DFT results

aqueous oxidation of the Si-H bond of Si(SiH3)3-H (a cluster model of silicon) by H2O2 with H3O⁺, 3 additional explicit water molecules, 1 M preassociated etchant, single-step oxidation by ωB97M-V/SMD//B3LYP-D4 (remark: this method missed its lab check; probably too high, as this functional overestimates saddles with a long O-O bond) → gas-phase electronic energy term in the Gibbs free energy barrier ΔG‡ at 25 °C 27.6 kJ mol⁻¹, implicit-solvent correction to the activation free energy at 25 °C 71.0 kJ mol⁻¹, ΔZPVE term in ΔG‡ (25 °C) -6.3 kJ mol⁻¹, ΔH_therm contribution to ΔG‡(25 °C) 2.6 kJ mol⁻¹, entropic component of the activation free energy (−TΔS, 25 °C) 46.5 kJ mol⁻¹
titanium disilicide (TiSi2) in Fddd, freestanding 0.62 nm (010) film, 9-atomic-layer slab, a shortest and c longest, Si termination on both sides, each cut 0.72 Å above the next Ti plane, ordered Cl overlayer adsorbed on the top side at a coverage of 4.9 atoms nm⁻² by r²SCAN → density of states at the Fermi energy per conductor atom 0.295 states/(eV atom)
α-diarsenic tritelluride, substitutional zinc on the arsenic site (ZnAs), Wyckoff letter i, multiplicity 4, bonded to 6 Te, mean bond length 2.88 Å by r2SCAN+rVV10 with HSE06 band edges (remark: a charge may not be stable; a further charge may be stable; this method missed its lab check) → highest stable defect charge state 1 e, lowest thermodynamically stable charge state -1 e
the reaction CH3CH2CH2CH* → CH3CH2CH2C* + H* on Si-terminated tetragonal WSi2(112) by harmonic transition-state theory on rev-vdW-DF2 (remark: this method missed its lab check on barriers) → log10(kf/s⁻¹) at 200 °C 6.8, log10(kf/s⁻¹) at 300 °C 8.0, log10(kf/s⁻¹) at 400 °C 8.8, lg(k_rev/s⁻¹) at 300 °C, site-normalised, unit coverages 4.0
the reaction HF* + O* → OH* + F* on Cu(111) by RPBE//rev-vdW-DF2 (remark: not checked against measurements) → reaction energy with each species adsorbed separately -0.46 eV
hydroxylated β-Ga2O3(010), with 5.8 terminal OH and 5.8 bridging OH per nm², after replacing 2.9 OH per nm² by F, 1.37 nm² cell by HSE06//r2SCAN+rVV10 → valence-band maximum (VBM) of the upper half-slab on the absolute vacuum scale -8.52 eV, lowest unoccupied eigenvalue of the upper half of the slab, aligned to the vacuum level -3.85 eV
transition state of the gas-phase reaction Ru(EtCp)(dmpd) + Si(OH)(NH2)3 → Ru(OSi(NH2)3)(EtCp) + Hdmpd, singlet path; second reactant: a molecular model of a silanol on nitride; surface modeled: silicon nitride; Hdmpd: 2,4-dimethyl-1,3-pentadiene, dmpd: 2,4-dimethylpentadienyl by ωB97X-D3(BJ) → interatomic distance R(Ru-C) of the cleaving bond 2.13 Å, bond order (Mayer) of the Ru–C bond undergoing cleavage 1.90, interatomic distance R(H-O) of the cleaving bond 1.22 Å, bond order (Mayer) of the H–O bond undergoing cleavage 0.38, r_Ru–O (forming bond) 2.10 Å, Mayer bond order of the incipient Ru···O bond 0.30
otherwise clean Si(001)-2×1, with its top layer of Ge, reaction SnH2* → Sn* + H2(g) (elimination from an adsorbed fragment; the group's H leaves with one of its own H atoms) bridging neighbouring atoms of two dimers in one row (Ge and Ge), 2.36 nm² cell by transition-state theory on HSE06-D3(BJ)//r2SCAN+rVV10 (remark: not checked against measurements; the surface rearranged as it relaxed) → log10[k(400 °C)/s⁻¹], starting from the first state of the path 6.4, log10[k(600 °C)/s⁻¹], starting from the first state of the path 7.9, log10[k(800 °C)/s⁻¹], starting from the first state of the path 8.9, log10[k(1000 °C)/s⁻¹], starting from the first state of the path 9.5
alpha-tellurium(IV) oxide, substitutional gallium on the tellurium site (GaTe) by DD-RSH-CAM (remark: this charge state isn't settled) → shortest Ga–O bond length, q = -1 1.80 Å, off-center distance of the Ga dopant, charge state -1 0.46 Å, shortest Ga–O bond length, q = -3 1.79 Å, off-center distance of the Ga dopant, charge state -3 0.59 Å
gaseous GeMeF2, name: difluoro(methyl)germanium by CCSD(T)//ωB97X-D3(BJ) (remark: not checked against measurements) → IE_v 9.45 eV, adiabatic ionization energy 8.23 eV, VEA 1.88 eV, adiabatic electron affinity EA_ad 2.51 eV, anion VDE 3.03 eV
c-boron nitride, substitutional sodium on the boron site (NaB), -2 charge state, 1 × 10²⁰ defects per cm³, excluding phonon scattering by free carriers by r2SCAN + T-matrix and Boltzmann transport (remark: this method missed its lab check on dopants that give free carriers; the defect's scattering is probably a little low) → average phonon-defect relaxation rate 1/τ at 3 THz, force-constant change only 0.44 ns⁻¹, average phonon-defect relaxation rate 1/τ at 4 THz, force-constant change only 1.6 ns⁻¹, average phonon-defect relaxation rate 1/τ at 6 THz, force-constant change only 13 ns⁻¹, average phonon-defect relaxation rate 1/τ at 8 THz, force-constant change only 130 ns⁻¹, average phonon-defect relaxation rate 1/τ at 12 THz, force-constant change only 190 ns⁻¹, average phonon-defect relaxation rate 1/τ at 16 THz, force-constant change only 140 ns⁻¹
gas-phase reaction TaCl3(NMe2)2 → TaCl3(NMe2) + NMe2 by a collision-limit estimate on ωB97M(2)//PBE0-D3(BJ) (remark: not checked against measurements) → upper limit of log10 k∞ (k∞ in s⁻¹) at 200 °C -14.0, upper limit of log10 k∞ (k∞ in s⁻¹) at 300 °C -8.1, upper limit of log10 k∞ (k∞ in s⁻¹) at 400 °C -4.0
gaseous HfCl4(C2H4)⁺, doublet, in loosely held pieces, cation of: tetrachloro(ethylene)hafnium by ωB97X-D3(BJ) (remark: DFT may falsely share the charge between the ion's pieces) → shortest Hf–Cl interatomic distance 2.283 Å, shortest Hf–C interatomic distance 3.930 Å
Si-doped, O-deficient polar orthorhombic Pca2_1 HfO2 with Si on 6.25% of cation sites and uncompensated vacancies on 1.56% of O sites, σ = 0, single SQS configuration, Hf30Si2O63 by r2SCAN+rVV10 (remark: not checked against measurements) → BH 204 GPa, shear modulus (Voigt–Reuss–Hill average) 99 GPa
trimethylsilylated α-cristobalite SiO2(101) with 2.4 OSiMe3 and 2.4 OH per nm², etch step (*O)Si(CH3)3 + H2O(g) → (*O)Si(CH3)2(OH) + CH4(g) (H2O replacing CH3), 1.63 nm² slab cell by ωB97M-V//r2SCAN+rVV10 (remark: not checked against measurements; includes a rearrangement after desorption) → energy of the desorbed gaseous product relative to its adsorbed state -0.03 eV
Ag in Fm-3m, Ir on Ag's site by GGA-PBEsol (remark: this method missed its lab check) → isotropic elastic dipole (positive for lattice expansion) -2.7 eV